Computed values

DFT-PBEsol predicts that a neutral silicon vacancy (V_Si) (site 3 of 3) in Si3Ge2Sn (Imm2, no. 44) (vs. pure elements, 30 atoms/cell) has a formation energy E_f of 1.04 eV.
DFT (LDA) gives a neutral Zr-on-Hf antisite in Hf3ZrNb4N8 (P-6m2) (32-atom cell) a near-Fermi-level density of states (DOS, window half-width ≈ 0.4 eV) of 0.366 states/eV per atom.
DFT-PBEsol gives Li4Cu3AgS4 (I-42m) (remark: doubtful: the gap is so narrow that the bands may be inverted) an average electron effective mass of 0.07 m_0.
HSE06@PBE gives a (110) thin film of mercuric telluride (HgTe) (thickness of about 7 Å, with substitution of the outermost Te by S) an E_vac − E_VBM of 6.00 eV.
vdW-DF-cx predicts that substitutional lead on the gallium site (Pb_Ga) in B2 NiGa (Pm-3m, no. 221) (1 out of 16) (remark: doubtful: it includes the strain energy of another functional's geometry) has a substitution energy E_sub of 2.55 eV.
DFT-PBEsol predicts that the (10-11) surface plane of PtTe (R-3m, no. 166) (13.5 Å thick layer) has a work function Φ of 4.82 eV.
DFT-r2SCAN predicts that HfNbTa4Si12 (I222) has a formation energy of -0.47 eV/atom.
PBE+D3(BJ) gives a sheet of Mg2BrCl3 (C2/m) (1 layer) a cleavage energy of 0.19 J/m2.
DFT-r2SCAN gives the (110) surface plane of MoCrAl (I4mm, no. 107) (4.4 Å thick layer) (remark: doubtful: it includes the strain energy of another functional's geometry) a surface energy σ of 2.26 J/m2.
DFT-PBEsol gives a sheet of Mo3S4SeTe (Cm) (3 layers) (remark: doubtful) a CBM depth below vacuum of 3.90 eV.
DFT-PBEsol predicts that the (11-20) surface plane of In3NPAs (P3m1, no. 156) (4.0 Å thick layer) has a CBM depth below vacuum of 3.84 eV.
DFT-PBE gives Be4Zn6SeS3Te6 (Pm, no. 6) a mean atomic volume of 23.4 A^3/atom.